Computed values

At the r2SCAN+D4 level, a (001)-oriented Sb3SeS3 surface (P-1) shows a surface energy σ of 0.15 J/m2.

At the r2SCAN meta-GGA level, Sc24Mg8B32F3 (P3m1) shows a cell volume per atom of 13.1 Å³ per atom.

At the r2SCAN meta-GGA level, orthorhombic GeS (temperature: 300, carriers: holes, doping: 19) shows a p-type power factor anisotropy at 300 K (AMSET, best-axis peak over worst-axis value at the same doping) of 2.0, a peak p-type ZT at 300 K with an assumed lattice thermal conductivity of 0.24, a deformation potential constant for holes of 2.1 eV and an electronic relative permittivity εel provided to AMSET of 10.6.

At the r2SCAN, against HSE06's band edges level, a substitutional aluminum impurity at the hafnium site in Hf2TaO2N3 (Cmcm) shows a donor level below the CBM of 2.36 eV, an aluminum acceptor binding energy relative to the top of the valence band of 0.64 eV and a deepest defect transition level, from the nearer of the VBM and CBM of 0.64 eV.